{"formula": "GaNiMg2Ba", "sg": "P4/mmm", "xc": "r²SCAN", "density of states at the Fermi energy [per eV per atom]": 0.28}
{"formula": "NbRb3Po4", "sg": "I-43m", "xc": "HSE06", "theoretical min. direct gap [eV]": 1.45, "theoretical fundamental gap including spin–orbit effects [eV]": 0.93, "theoretical smallest direct gap including spin–orbit coupling (SOC) [eV]": 0.93}
{"formula": "SrCrO5As", "sg": "C2/c", "xc": "r²SCAN+U", "mean Sr Bader volume [Å^3]": 16.1, "mean Cr Bader volume [Å^3]": 8.0, "mean As Bader volume [Å^3]": 7.6, "mean O Bader volume [Å^3]": 13.9}
{"formula": "FeMnCrGe", "sg": "F-43m", "xc": "r²SCAN", "Im ε_inter at ħω = 0.5 eV": 24, "Im ε_inter at ħω = 0.75 eV": 12, "Im ε_inter at ħω = 1 eV": 9.9, "Im ε_inter at ħω = 1.25 eV": 7.5, "Im ε_inter at ħω = 1.5 eV": 13, "Im ε_inter at ħω = 2 eV": 16}